- orthorhombic HfGe2SiO8 [Cmmm]: DFT-PBE electron band mass 0.33 mₑ
- cubic MnPt3 intermetallic [Pm-3m], at the lattice parameters of MnCo3: DFT-PBEsol magnetization M 0.00 Bohr magnetons per atom [lab value: unstrained MnPt3 (Cu3Au type, Pm-3m): saturation moment per atom 1.01 μB (0 K, ordered state)]
- monoclinic zirconium titanium platinum silicide (Zr2TiPtSi4) [Pm]: DFT-r2SCAN length of lattice vector a 5.012 angstrom, b-axis lattice constant 3.737 angstrom, unit-cell parameter c 7.225 angstrom, ρ 6.601 g/cm^3, ⟨d_NN⟩ 2.509 angstrom, lattice angle β of the conventional cell 91.38 deg
- rhombohedral zirconium molybdenum carbide (ZrMoC2) [R-3m], -1.2% strain applied along the [0001] axis: CHGNet 0.3.0 (machine-learned potential) E_strain 0.790 meV/atom, uniaxial stress (+ tensile, − compressive) -1.768 GPa
- orthorhombic titanium tungsten silicide (TiWSi4) [F222]: DFT-PBE electronic DOS in a window of about ±0.2 eV centered on the Fermi energy 0.331 states/eV per atom
- orthorhombic Zr3N2O3 [Cmcm], -1% strain applied along the [001] axis: DFT-PBEsol length of lattice vector a 4.045 angstrom, b-axis lattice constant 10.61 angstrom, unit-cell parameter c 10.47 angstrom, ρ 5.171 g/cm^3, ⟨d_NN⟩ 2.097 angstrom, d_min(Zr–first shell) 2.076 angstrom
- VGe3 [Pm-3n]: r2SCAN+rVV10 average volume per atom 16.3 Å³/atom
- hexagonal BAs [P63/mmc]: rev-vdW-DF2 lowest q = 0 optical phonon frequency ν_opt (minus sign if imaginary) 32.26 cm-1
- Sn2SSe3 [P-3m1], +1% biaxial strain in the (0001) plane: PBE+D3 directional harmonic mean hole mass ⟨1/m_h*⟩⁻¹ 0.589 mₑ, E_strain 1.786 meV/atom, average in-plane stress (tensile positive) 1.088 GPa
- trigonal Mo4SSe5Te2 [P3m1]: GLLB-SC calculated E_g (direct) 1.172 eV
- orthorhombic NiCoGeSi [Pmn21]: DFT-PBE length of lattice vector a 3.253 angstrom, b-axis lattice constant 5.316 angstrom, unit-cell parameter c 5.877 angstrom, ρ 7.135 g/cm^3, ⟨d_NN⟩ 2.308 angstrom, d_min(Si–first shell) 2.261 angstrom
- orthorhombic SnZrSi2O8 [Immm]: DFT-r2SCAN electron band mass 0.38 mₑ